Simulation summary

r2SCAN run on MoSb2Te (space group P-1), (001)-oriented surface, slab: large finished: r²SCAN ΔE_ads(H) = -0.12 eV, energy of adsorption of OH (r²SCAN meta-GGA) = -0.15 eV, r2SCAN adsorption energy of H relative to that of OH = 0.03 eV
r2SCAN run on GaInPt2 (space group Pmmn), (001)-oriented surface, slab: large finished: r²SCAN ΔE_ads(H) = -0.20 eV, r²SCAN ΔE_ads(S) = -0.22 eV, difference in adsorption energies (H minus S) at the r²SCAN level = 0.02 eV
r2SCAN run on CrHfNb10Te16 (space group Pm), (10-1)-oriented surface, slab: large finished: r²SCAN ΔE_ads(H) = -0.78 eV, r²SCAN ΔE_ads(N) = -1.19 eV, difference in adsorption energies (H minus N) at the r²SCAN level = 0.40 eV
r2SCAN run on InPt (space group C2/m), (100)-oriented surface finished: r²SCAN ΔE_ads(H) = -0.56 eV, r²SCAN ΔE_ads(S) = -0.70 eV, difference in adsorption energies (H minus S) at the r²SCAN level = 0.14 eV